{"formula": "bare In0.5Ga0.5As(110)", "case": "O atom (bonded to Ru, and to As and In of the surface) of intact adsorbed RuO4, coverage 0.69 per nm²", "xc": "r²SCAN on r²SCAN+rVV10 geometries", "remark": "the alloy is an ordered stand-in; a bond of the surface opens", "Bader atomic charge q(O) in the electronic ground state [e]": -1.00}